Calculated properties

SOGGA run on CaAuInGa (C2/m) (remark: doubtful: it includes the strain energy of another functional's geometry) finished: E_f = -0.58 eV per atom
r2SCAN meta-GGA run on (10-10) Pd2NiAu surface (R-3m, rhombohedral), film 4.8 angstroms in thickness finished: D(E) averaged from about 0.2 eV below to about 0.2 eV above EF = 0.661 states/eV per atom, spin polarization P close to the Fermi level = -45.36 %, largest atomic spin magnetic moment = 1.141 μB